DFT results

Si(001) 2x1 (rest of the surface covered with Cl), reaction SiCl4(g) → SiCl3* + Cl* (dissociative adsorption) at the two atoms of one dimer (bare Si and bare Si), calculated in a cell of 2.36 square nanometers; transition-state theory on RPBE//r2SCAN+rVV10 (remark: r2SCAN+rVV10 missed its lab check on barriers); log10 of the rate of crossing the barrier in s⁻¹ (from the gas at 1 Torr, per free site, 400 °C): -7.6; log10 of the rate of crossing the barrier in s⁻¹ (from the gas at 1 Torr, per free site, 600 °C): -5.5; log10 of the rate of crossing the barrier in s⁻¹ (from the gas at 1 Torr, per free site, 800 °C): -4.1; log10 of the rate of crossing the barrier in s⁻¹ (from the gas at 1 Torr, per free site, 1000 °C): -3.1
non-crystalline Si$_3$N$_4$ with surface concentrations [NH$_2$] = 4.3 nm⁻² and [NH] = 4.3 nm⁻², etch step (*N)3Si(NH2) + HF(g) → (*N)3SiF + NH3(g) (HF replacing NH2), scission of the 1.73 Å bond at the Si with starting Si-N bonds of 1.73, 1.73, 1.79 and 1.79 Å, in-plane cell area 1.16 nm²; transition-state theory on r2SCAN+rVV10 (remark: this method missed its lab check on barriers; its edge-sharing tetrahedra may be unusually reactive; one patch of a glass that a learned potential made; one site of one small amorphous model; the surface is metastable, as it has a lower form); log10 of the rate of crossing the barrier in s⁻¹ (from the gas at 1 Torr, per free site, 250 °C): 0.5; log10 of the rate of crossing the barrier in s⁻¹ (from the gas at 1 Torr, per free site, 600 °C): 1.2; log10 of the rate constant of crossing the barrier in s⁻¹ (from the adsorbed state, 25 °C): -7.4; log10 of the rate constant of crossing the barrier in s⁻¹ (from the adsorbed state, 250 °C): 1.1; log10 of the rate constant of crossing the barrier in s⁻¹ (from the adsorbed state, 600 °C): 5.6
SiO$_2$ (amorphous, OH surface density 4.1/nm²), etch step (*O)3SiF + PF5(g) → (*O)2SiF2 + *OPF4 (PF5 breaking the Si-O back bond), at the Si atom initially bonded to one F (1.56 Å) and three O (1.61, 1.62, 1.63 Å), 1.61 Å bond cleaved, 1.45 nm² surface cell; transition-state theory on RPBE//r2SCAN+rVV10 (remark: r2SCAN+rVV10 missed its lab check on barriers; one patch of a glass that a learned potential made; one site of one small amorphous model; the surface is metastable, as it has a lower form); log10 of the rate of crossing the barrier in s⁻¹ (from the gas at 1 Torr, per free site, 25 °C): -28.9; log10 of the rate of crossing the barrier in s⁻¹ (from the gas at 1 Torr, per free site, 250 °C): -16.7; log10 of the rate of crossing the barrier in s⁻¹ (from the gas at 1 Torr, per free site, 600 °C): -10.0
AlF$_3$/α-AlF$_3$(01$\bar{1}$2) with one AlF$_3$ unit added, ligand transfer F* + BCl3 → Cl* + BFCl2, which hands Cl to the added Al atom (originally bonded to 5 F; already with 2 Cl in place of as many F), simulation cell with a 1.92 nm² cross-section parallel to the surface; transition-state theory on RPBE//r2SCAN+rVV10 (remark: r2SCAN+rVV10 missed its lab check on barriers; a higher saddle may lie on the way; the barrier may be largely the molecule's release from another site); log10 of the rate of crossing the barrier in s⁻¹ (from the gas at 1 Torr, per free site, 150 °C): -15.0; log10 of the rate of crossing the barrier in s⁻¹ (from the gas at 1 Torr, per free site, 250 °C): -11.9; log10 of the rate of crossing the barrier in s⁻¹ (from the gas at 1 Torr, per free site, 350 °C): -9.8
H/Si(110) surface, H-covered everywhere but the reaction site, reaction SiH2Cl2(g) → SiHCl2* + H* (dissociative adsorption; SiHCl2 goes to the Ge atom and H to the Si atom) at two bonded surface atoms (bare Si and bare Ge), cell cross-section 1.25 nm² parallel to the surface; transition-state theory on RPBE//r2SCAN+rVV10 (remark: r2SCAN+rVV10 missed its lab check on barriers); log10 of the rate of crossing the barrier in s⁻¹ (from the gas at 1 Torr, per free site, 400 °C): -5.2; log10 of the rate of crossing the barrier in s⁻¹ (from the gas at 1 Torr, per free site, 600 °C): -3.7; log10 of the rate of crossing the barrier in s⁻¹ (from the gas at 1 Torr, per free site, 800 °C): -2.8; log10 of the rate of crossing the barrier in s⁻¹ (from the gas at 1 Torr, per free site, 1000 °C): -2.1
amorphous InGaZnO$_4$ with 6.9×10¹⁴ OH/cm², reaction O-AlCl2* + H2O → O-AlCl(OH)* + HCl (co-reactant's ligand exchange; following O-H* + AlCl3 → O-AlCl2* + HCl; the grafted Al is bonded to one O and one OH of the surface), cell cross-section 1.16 nm² parallel to the surface; transition-state theory on RPBE//r2SCAN+rVV10 (remark: r2SCAN+rVV10 missed its lab check on barriers; a higher saddle may lie on the way; one patch of a glass that a learned potential made; the barrier may be largely the molecule's release from another site; the products lie above the transition state); log10 of the rate of crossing the barrier in s⁻¹ (from the gas at 1 Torr, per free site, 100 °C): -6.5; log10 of the rate of crossing the barrier in s⁻¹ (from the gas at 1 Torr, per free site, 200 °C): -4.8; log10 of the rate of crossing the barrier in s⁻¹ (from the gas at 1 Torr, per free site, 300 °C): -3.6; log10 of the rate of crossing the barrier in s⁻¹ (from the gas at 1 Torr, per free site, 400 °C): -2.8; log10 of the rate constant of crossing the barrier in s⁻¹ (from the adsorbed state, 100 °C): 1.3; log10 of the rate constant of crossing the barrier in s⁻¹ (from the adsorbed state, 200 °C): 3.7
bare Pd(111), etch step CH3F(g) → CH3 (on 1 Pd) + F (on 3 Pd) (CH3F breaking its C-F bond), 1.05 nm² cell; transition-state theory on rev-vdW-DF2//r2SCAN+rVV10 (remark: not checked against measurements; its electronic state is in doubt); log10 of the rate of crossing the barrier in s⁻¹ (from the gas at 1 Torr, per free site, 25 °C): -19.4; log10 of the rate of crossing the barrier in s⁻¹ (from the gas at 1 Torr, per free site, 250 °C): -9.6; log10 of the rate of crossing the barrier in s⁻¹ (from the gas at 1 Torr, per free site, 600 °C): -4.0; log10 of the rate constant of crossing the barrier in s⁻¹ (from the adsorbed state, 25 °C): -13.0; log10 of the rate constant of crossing the barrier in s⁻¹ (from the adsorbed state, 250 °C): -2.0
Ge(111) with a single hydrogen atom chemisorbed on each first-layer germanium atom, etch step (*Ge)SiHF2 + HCl(g) → *GeH + SiHClF2(g) (HCl breaking the last Si-Ge back bond), computational cell spanning 1.25 nm² in the surface plane; transition-state theory on HSE06-D3(BJ)//r2SCAN+rVV10 with a ωB97M-V cluster correction (remark: r2SCAN+rVV10 missed its lab check on barriers); log10 of the rate of crossing the barrier in s⁻¹ (from the gas at 1 Torr, per free site, 25 °C): -20.4; log10 of the rate of crossing the barrier in s⁻¹ (from the gas at 1 Torr, per free site, 250 °C): -10.7; log10 of the rate of crossing the barrier in s⁻¹ (from the gas at 1 Torr, per free site, 600 °C): -5.4; log10 of the rate constant of crossing the barrier in s⁻¹ (from the adsorbed state, 25 °C): -14.2; log10 of the rate constant of crossing the barrier in s⁻¹ (from the adsorbed state, 250 °C): -3.4
fluorinated m-HfO$_2$($\bar{1}$11), F areal density 18.3 × 10¹⁴ cm⁻², ligand transfer F* + In(CH3)3 → CH3* + InF(CH3)2, which hands CH3 to a top Hf atom (originally bonded to 5 F and 3 O), simulation cell with a 1.31 nm² cross-section parallel to the surface; transition-state theory on RPBE//r2SCAN+rVV10 (remark: r2SCAN+rVV10 missed its lab check on barriers; a barrierless path may exist; a lower path may exist; the products lie above the transition state; the starting site has a lower form; the surface is metastable, as it has a lower form); log10 of the rate of crossing the barrier in s⁻¹ (from the gas at 1 Torr, per free site, 150 °C): -14.4; log10 of the rate of crossing the barrier in s⁻¹ (from the gas at 1 Torr, per free site, 250 °C): -11.7; log10 of the rate of crossing the barrier in s⁻¹ (from the gas at 1 Torr, per free site, 350 °C): -9.9